Calculated properties

compound & symmetry & system & theory & surface energy [J/m^2] \\
\hline
AuCu3-type YbSn$_3$(110) & - & top layer half a layer of YbSn, then 2 Sn & r²SCAN & 0.64 \\
jeppeite (K$_2$Ti$_6$O$_{13}$) & C2/m & (20$\bar{1}$) surface, top layer K (out of KO), then O, O (out of KO) and Ti & r²SCAN & 0.77 \\
orthorhombic YAlGe(130) & Cmcm & top layer Ge, then Y & r²SCAN & 0.98 \\
orthorhombic Cu$_2$SO$_4$(011) & Fddd & top layer Cu, then O & r²SCAN+rVV10 & 0.66 \\